Simulation summary

With r2SCAN, we obtain for CaEu(CO3)2 (P21/m) a ρ of 4.14 g cm⁻³, a formation energy with respect to competing phases of 26 meV/atom and a cohesive energy per atom of 6.04 eV per atom. With r2SCAN, we obtain for CsTi3Bi5 (P6/mmm) a mean atomic volume of 31.6 Å³/atom. Calculations on CsVF3 (R-3m) with r²SCAN+rVV10 yield a ΔEf of -3.12 eV per atom. Calculations on LiClO4 (Pnma) with r2SCAN yield a magnetization M of 0.00 Bohr magnetons per atom.